Calculations on a neutral W self-interstitial in TaWMoP$_{3}$ [R3] (24 atoms per supercell) with GGA-PBEsol yield a density of states within about 0.4 eV of the Fermi level of 0.435 states/eV per atom.
With HSE06, we obtain for neutral antisite vanadium on the Mg sublattice (site 1 of 3) in Mg$_{6}$VFeO$_{8}$ [P4/mmm] (32 atoms per supercell) a net spin moment of the cell of 17 μB and a largest spin moment on one atom of 3.673 μB.
With r²SCAN, we obtain for RuPdO$_{4}$ [Cmmm] a density of states within about 0.2 eV of the Fermi level of 0.595 states/eV per atom.
Calculations on Ni$_{2}$CuAl$_{2}$ [P3m1] with r2SCAN+rVV10 yield a formation energy of -0.32 eV per atom.
With GGA-PBEsol, we obtain for a Mg-on-vanadium substitution in paramontroseite vanadium dioxide (sublattice concentration 1/8) a substitution energy of -0.19 eV.
With r2SCAN+rVV10, we obtain for the (100) facet of Be$_{2}$Zn$_{3}$SSe$_{4}$ [I$\bar{4}$m2] (slab thickness = 3.8 Å) a calculated band gap of 3.08 eV.
Calculations on a Sn-on-Al substitution in uranium trialuminide [Pm$\bar{3}$m] (sublattice concentration 1/24) with LDA (remark: not the ground state) yield a density of states within about 0.4 eV of the Fermi level of 1.621 states/eV per atom, a spin polarisation near the Fermi level of 36.95 % and a largest spin moment on one atom of 1.550 μB.
With HSE06, we obtain for ordered Al$_{0.3}$In$_{0.1}$Ga$_{0.6}$P [P1] a volume of 20.9 Å³ per atom.
Calculations on a neutral missing Mo atom in CsFeMo2O8 [P-3] (36-atom cell, from the pure elements) with r²SCAN (remark: not the ground state) yield a formation energy of 11.29 eV.
Calculations on ordered Hf$_{0.25}$Zr$_{0.25}$Ti$_{0.5}$N [P4/mmm] with HSE06 yield a density of states within about 0.4 eV of the Fermi level of 0.353 states/eV per atom.
With GGA-PBEsol, we obtain for the (11$\bar{2}$0) facet of BaNiGe$_{2}$ [R$\bar{3}$m] (slab thickness = 4.1 Å) a work function of 3.19 eV.
With HISS, we obtain for NbRh$_{4}$Al$_{5}$ [P4/mmm] a calculated band gap of 0.00 eV.
Calculations on MoCo$_{6}$Al [P$\bar{6}$m2] with GGA-PBEsol yield a density of states within about 0.4 eV of the Fermi level of 1.237 states/eV per atom, a spin polarisation near the Fermi level of -33.77 % and a largest spin moment on one atom of 1.001 μB.
Calculations on a neutral Te interstitial in In3GaTe4 [Pmmm] (32-atom cell, from the pure elements) with GGA-PBEsol yield a formation energy of 1.95 eV.
Calculations on an Ir-on-Au substitution in Nb$_{3}$Au$_{2}$ [I4/mmm] (x_Ir = 25%) with r²SCAN yield a lattice constant a of 3.379 Å, a lattice constant c of 15.31 Å, a mean distance from the doped site to its 14 nearest neighbours of 3.020 Å and a change in volume per atom of -1.164 %.
With HSE12+SOC, we obtain for the (010) facet of Y$_{2}$PtSi [Amm2] (slab thickness = 4.0 Å) a calculated band gap of 0.46 eV.